Q: What does r2SCAN on HSE06 geometries give for Tc substituting for Al (Tc_Al) in wurtzite aluminum nitride in No. 186 (charge +2, spin 1, about C3v symmetry, nucleus: Al with 4 N at 1.87 to 1.96 Å, 3.19 Å from the atom with the most spin, mean of 3 alike) (remark: the isotropic part lacks core polarization)?
A: The ²⁷Al isotropic hyperfine coupling constant is 6.97 MHz and the axial part b of the aluminum-27 hyperfine interaction (A∥ = A_iso + 2b) is 1.34 MHz.

Task: estimate the HSE result for the Si-Hf pair (Si_Al–Hf_Al) in α-aluminum oxide in No. 167 (charge -1, spin 1/2, about C3 symmetry, nucleus: Al with 6 O at 1.78 to 1.99 Å, 3.0 Å from the atom with the most spin, mean of 3 alike) (remark: this charge is never the stable one; the isotropic part lacks core polarization).
Answer: ²⁷Al isotropic hyperfine coupling constant 9.25 MHz and axial part b of the aluminum-27 hyperfine interaction (A∥ = A_iso + 2b) 0.69 MHz